Task: estimate the PBEsol on HSE06 geometries result for a pair made of an interstitial Cu atom and a La atom occupying a Hf lattice site in baddeleyite-type hafnia (charge +1, spin 1/2, about C1 symmetry, nucleus: O with 1 Cu at 1.92 Å and 3 Hf at 2.13 to 2.21 Å, 1.92 Å from the atom with the most spin).
Answer: ¹⁷O isotropic hyperfine coupling constant -34.4 MHz, uniaxial hyperfine constant b of the oxygen-17 nucleus (A∥ = a + 2b) -19.4 MHz, e²qQ/h for ¹⁷O -3.65 MHz and Voronoi atomic spin population ρ 0.116 electrons

Task: estimate the r2SCAN on HSE06 geometries result for Au on Al's site in α-Al2O3 (space group R-3c) (charge 0, spin 1, about C3 symmetry, nucleus: O with 3 Al at 1.84 to 2.00 Å and 1 Au at 2.16 Å, 2.16 Å from the atom with the most spin, mean of 3 alike) (remark: in a test radical the isotropic part was over 25% off the all-electron value).
Answer: ¹⁷O isotropic hyperfine coupling constant -39.6 MHz and uniaxial hyperfine constant b of the oxygen-17 nucleus (A∥ = a + 2b) -15.1 MHz

Task: estimate the HSE06 result for a pair made of an O vacancy and a Ge atom occupying a Zr lattice site in monoclinic zirconium dioxide (charge -1, spin 1/2, on the O site with 3 Zr at a mean 2.09 Å, about C1 symmetry, nucleus: O with 3 Zr at 2.07 to 2.16 Å, 2.93 Å from the atom with the most spin).
Answer: ¹⁷O isotropic hyperfine coupling constant -14.4 MHz, uniaxial hyperfine constant b of the oxygen-17 nucleus (A∥ = a + 2b) -2.08 MHz, e²qQ/h for ¹⁷O 0.90 MHz, asymmetry parameter η 0.38, Voronoi atomic spin population ρ 0.025 electrons and s contribution to the site's PAW-sphere spin magnetisation 0.002 electrons

Q: What does HSE06 give for a W atom occupying a Hf lattice site in HfZrO4 (HZO) (space group Pc) (polar orthorhombic phase, Hf and Zr in alternate (001) planes, charge -2, spin 1, about C1 symmetry, nucleus: O with 2 Zr at 1.99 to 2.10 Å and 1 W at 2.07 Å, 2.07 Å from the atom with the most spin) (remark: this charge is never the stable one)?
A: The ¹⁷O isotropic hyperfine coupling constant is -1.85 MHz, the uniaxial hyperfine constant b of the oxygen-17 nucleus (A∥ = a + 2b) is 3.05 MHz, the Voronoi atomic spin population ρ is 0.085 electrons and the p-orbital spin population in the atom's PAW sphere is 0.024 electrons.